Zn4SeS3 (#215), Au_i center, an ordered alloy by DD-RSH-CAM => nearest-neighbour distance d_NN of Au (neighbour: S), charge +1 2.27 angstrom, nearest-neighbour distance d_NN of Au (neighbour: Zn), charge -1 2.42 angstrom